First-principles data

bare Co(0001), ordered monolayer of the amine C6H7N (R-NH2 → RNH2*, R = phenyl), 4.76 molecules per nm², 2 per cell by optB88-vdW on rev-vdW-DF2 geometries (remark: not checked against measurements) -> monolayer formation energy per molecule from the uncoated substrate and the vapor (negative values favorable) -0.92 eV
adsorbate-free monoclinic HfO2(001) surface, ordered monolayer of the carboxylic acid C5H10O2 (R-COOH → RCOO* + H*, R = butyl, H* on a surface anion), surface density 3.79 molecules per nm², 1 in each cell by r²SCAN+rVV10 on rev-vdW-DF2 geometries (remark: not checked against measurements; includes a rearrangement of the surface) -> monolayer formation energy per molecule from the uncoated substrate and the vapor (negative values favorable) -2.94 eV
silanol-terminated (101) alpha-cristobalite SiO2 with 4.9 Q³ Si-OH sites per nm², ordered monolayer of the silanetriol C12H28O3Si (O-H* + R-Si(OH)3 → O-Si(OH)2R* + H2O, R = dodecyl), surface density 4.9 molecules per nm², 2 in each cell by rev-vdW-DF2 (remark: not checked against measurements; the silanes aren't cross-linked) -> monolayer formation energy per molecule from the uncoated substrate and the vapor (negative values favorable) -1.57 eV, areal reaction energy ΔE/A (uncoated surface and gas as reference, ΔE < 0 favorable) -7.7 eV/nm²
bare Ru(0001) substrate, ordered monolayer of the alcohol C12H26O (R-OH → RO* + ½ H2, R = dodecyl), surface density 4.54 molecules per nm², 2 in each cell by BEEF-vdW on rev-vdW-DF2 geometries (remark: not checked against measurements) -> monolayer formation energy per molecule from the uncoated substrate and the vapor (negative values favorable) -1.13 eV, Φ_bare 5.23 eV